{"formula": "hydroxylated monoclinic HfO2(-111) surface (2.3 terminal OH/nm², 2.3 bridging OH/nm²)", "case": "O atom (in CH3O3S; bonded to S, and to Hf of the surface; one of 2 alike) of the adsorbed product of the step OH* + MeSO3H → O3SMe* + H2O, coverage 0.76 per nm²", "xc": "r2SCAN on r2SCAN+rVV10 geometries", "remark": "the product may have lower forms", "O Bader charge (ground state) [e]": -1.36, "Bader charge on O in the core-hole state, including the charge of the hole [e]": -0.78, "change in adsorbate Bader electron population from the ground state to the core-hole state (overestimates electron transfer)": 0.17, "max–min spread in initial-state O 1s chemical shifts among like atoms [eV]": 0.14}
{"formula": "dried amorphous SiO2 surface with strained, exposed Si and a free OH density of 1.4 nm⁻²", "case": "O atom (bonded to C and Si) of intact adsorbed Si(nPr)(OMe)3, coverage 0.69 per nm²", "xc": "r2SCAN on r2SCAN+rVV10 geometries", "remark": "one small patch, and a learned potential made the glass; the surface is metastable, as it has a lower form", "O Bader charge (ground state) [e]": -1.39, "Bader charge on O in the core-hole state, including the charge of the hole [e]": -0.78, "change in adsorbate Bader electron population from the ground state to the core-hole state (overestimates electron transfer)": 0.10}